First-principles data

compound & case & theory & remark & result \\
\hline
a-HfO2 (6.7 OH/nm²) & reaction O-H* + Hf(NO3)4 → O-Hf(NO3)3* + HNO3 at a full inhibitor layer of acetylacetone (enol) (bound by Hacac + OH* → C5H7O2* + H2O; 3.3 per nm²), 1.19 nm² cell & r2SCAN+rVV10 & one patch of a glass that a learned potential made; the inhibitors move aside, over an unknown barrier & Bader charge of the reacting H atom at the transition state 0.64 e; Bader charge of the reacting Hf atom at the transition state 2.72 e \\
bare (100) face of TiN vs. amorphous SiO2 with 4.1 OH per nm² & initial uptake of hydridodimethylaluminium with no inhibitor, precursor at 10 Pa & transition-state theory on r2SCAN+rVV10 (no better than guessing on published processes) & this method missed its lab check on sticking probabilities; first steps on ideal surfaces, not a film's selectivity; one patch of a glass that a learned potential made; the slab has a lower form; this approach missed its lab check on selectivity; uptake on TiN(100) may be too high & log10 of the uptake rate on TiN(100) over that on SiO2 (150 °C) 0.0; log10 of the uptake rate on TiN(100) over that on SiO2 (250 °C) 0.0; log10 of the uptake rate on TiN(100) over that on SiO2 (350 °C) 0.0 \\
bare TiN(100) slab & reaction [C4H9S]* + GaCl3 → Cl* + [C4H9S]GaCl2 at a full inhibitor layer of butanethiol (bound by BuSH → C4H9S* + ½ H2; 5.6 per nm²), less one molecule per cell,, 1.78 nm² cell, gas at 10 Pa & transition-state theory on optB88-vdW//r2SCAN+rVV10 & not checked against measurements; from a constrained structure, not a true saddle; the reference layer relaxed to a lower form; the top may be a constrained point on the way into the layer; with estimated vibrations & Arrhenius activation energy of the reaction from the adsorbed state (250 °C) 0.57 eV; log10 of the rate constant of the reaction from the adsorbed state in s⁻¹ (250 °C) 6.5; log10 of the reaction probability per collision (250 °C) -5.0 \\
clean (111) facet of Pt & reaction Ru(tmm)(CO)3 → C7H5O3Ru* + H* (by C-H scission; Ru(tmm)(CO)3 = tricarbonyl(trimethylenemethane)ruthenium) at a full inhibitor layer of butylphosphonic acid (bound by BuPO3H2 → PC4H10O3* + ½ H2; 4.8 per nm²), less one molecule per cell,, 1.67 nm² cell, gas at 10 Pa & transition-state theory on rev-vdW-DF2//r2SCAN+rVV10 & not checked against measurements; an unconfirmed saddle; the reference layer relaxed to a lower form; with estimated vibrations & Arrhenius activation energy of the reaction from the adsorbed state (250 °C) 1.66 eV; log10 of the rate constant of the reaction from the adsorbed state in s⁻¹ (250 °C) -4.3; log10 of the reverse rate constant in s⁻¹ (250 °C) -6.1; log10 of the reaction probability per collision (250 °C) -16.9 \\
a-Al2O3 (7.2 OH/nm²) & reaction O-[C3H9Si]* + InCp → O-In* + [C3H9Si]C5H5 (InCp = (cyclopentadienyl)indium) at a full inhibitor layer of (dimethylamino)trimethylsilane (bound by SiMe3(NMe2) + H* → SiC3H9* + C2H7N; 2.7 per nm²), 1.11 nm² cell & HSE06-D3(BJ)//r2SCAN+rVV10 & not checked against measurements; an unconfirmed saddle; one patch of a glass that a learned potential made; the slab has a lower form & transition-state energy (relative to the separated reactants) 1.89 eV; activation barrier (from the adsorbed state) 2.55 eV \\
uncovered cubic TaN(100) in a distorted form & tetraisopropoxohafnium adsorbed, 1.54 nm² cell & transition-state theory on rev-vdW-DF2//r2SCAN+rVV10 & not checked against measurements; a structure isn't fully relaxed; its electronic state is in doubt; the ideal slab's distortion is peculiar to this cell & Arrhenius activation energy of molecular desorption (250 °C) 4.01 eV; log10 of the rate constant of molecular desorption in s⁻¹ (150 °C) -24.6; log10 of the rate constant of molecular desorption in s⁻¹ (250 °C) -15.4; log10 of the rate constant of molecular desorption in s⁻¹ (350 °C) -9.3; log10 of the rate constant of molecular desorption in s⁻¹ (450 °C) -4.8 \\
clean (110) facet of Cu & reaction MoO2Cl2 → MoO2Cl* + Cl* at a full inhibitor layer of aniline (bound by aniline → C6H6N* + ½ H2; 3.7 per nm²), 1.08 nm² cell, gas at 10 Pa & transition-state theory on rev-vdW-DF2//r2SCAN+rVV10 & not checked against measurements; an inhibitor lifts off the surface, over an unknown barrier; from a constrained structure, not a true saddle; includes a rearrangement of the surface; the inhibitors move aside, over an unknown barrier; the top may be a constrained point on the way into the layer; with estimated vibrations & log10 of the net rate per site in s⁻¹, ignoring competing reactions (250 °C) -11.2; log10 of the net rate per site in s⁻¹, ignoring competing reactions (400 °C) -8.8; log10 of the net rate per site in s⁻¹, ignoring competing reactions (550 °C) -7.3 \\
a-SiO2 (4.1 OH/nm²) & reaction O-H* + Si(NCO)4 → O-Si(NCO)3* + HNCO at a full inhibitor layer of (dimethylamino)trimethylsilane (bound by SiMe3(NMe2) + H* → SiC3H9* + C2H7N; 2.8 per nm²), less one molecule per cell,, 1.45 nm² cell, gas at 10 Pa & transition-state theory on rev-vdW-DF2//r2SCAN+rVV10 & not checked against measurements; one patch of a glass that a learned potential made; the slab has a lower form; with estimated vibrations & log10 of the net rate per site in s⁻¹, ignoring competing reactions (150 °C) -12.1; log10 of the net rate per site in s⁻¹, ignoring competing reactions (250 °C) -10.3; log10 of the net rate per site in s⁻¹, ignoring competing reactions (350 °C) -9.1 \\